Computed values

Compound, Symmetry, System, Method, Remark, Result
(0001)-oriented La2Ga2Te surface, R-3m, "terminated by half a layer of Te, with La beneath", r²SCAN+rVV10, -, outer atoms move out from slab middle (Te) -0.06 Å
Li8Bi2PdO10, C2/m, "(010) surface, ending in Li8Bi2PdO10 over Li8Bi2PdO10, from the bulk band edges", r²SCAN, -, electron affinity 3.84 eV
AgZnVO4, I-4, Co dopant on a Zn site (Co_Zn), HSE06, -, transition level above valence band (+1/0) 0.74 eV; transition level below conduction band (+1/0) 3.03 eV; transition level above valence band (0/-1) 3.74 eV; transition level below conduction band (0/-1) 0.03 eV
molybdenum sulfide selenide, P-3m1, Mo vacancy (VMo), r²SCAN+rVV10 with HSE06 band edges, -, zero phonon line (hole capture at charge -2) 0.86 eV; relaxation energy (hole capture at charge -2) 0.09 eV; mean phonon energy (hole capture at charge -2) 18 meV; lower bound on the Huang Rhys factor (hole capture at charge -2) 5.1; classical barrier to nonradiative capture (hole capture at charge -2) 1.56 eV; emission peak if radiative (hole capture at charge -2) 0.76 eV
(01-12)-oriented LaFeN2 surface, P3121, "N-terminated, with N and FeN beneath, from the bulk band edges", r²SCAN, -, electron affinity 2.86 eV
(100)-oriented Zn5SeS4 surface, I-4m2, "Zn5SeS4-terminated, with Zn5SeS4 beneath, from the bulk band edges", HSE06, -, electron affinity 3.53 eV
Ba3Ti2O7, Fmm2, "Ba vacancy, site 8c at 0 0.18 0.0", r²SCAN with HSE06 band edges, further charges may be stable, emission width at 300 K (electron capture at charge -1) 0.67 eV
Zn2GeSiN4, I-4, Si vacancy, r²SCAN with HSE06 band edges, further charges may be stable, transition level above valence band (+4/+3) 0.57 eV; transition level below conduction band (+4/+3) 3.44 eV; transition level above valence band (+3/+2) 0.60 eV; transition level below conduction band (+3/+2) 3.40 eV; transition level above valence band (+2/+1) 1.44 eV; transition level below conduction band (+2/+1) 2.57 eV